Calculated properties

* Fe2VO5 in #9: HSE06 ΔEf -2.05 eV/atom
* TiTa2O7 in P21/c: r2SCAN+rVV10 ΔEf -3.20 eV/atom
* Ti5B4S3 in P-6m2: PBEsol ΔEf -1.36 eV/atom
* YIn4N5 in #186: r²SCAN ΔEf -0.41 eV/atom